## orthorhombic MgRh₂Al₁₀ (Cmcm, No. 63)
r2SCAN meta-GGA results
states at the Fermi level per eV per atom of its element (Rh 4d): 0.18
states at the Fermi level per eV per atom of its element (Al 3p): 0.15

## orthorhombic Cs₂KAm₂Si₄O₁₄ (Cmmm, No. 65)
r2SCAN meta-GGA results
states at the Fermi level per eV per atom of its element (Am 6d): 0.004
states at the Fermi level per eV per atom of its element (Am 5f): 0.28
states at the Fermi level per eV per atom of its element (Si 3p): 0.001
states at the Fermi level per eV per atom of its element (O 2p): 0.012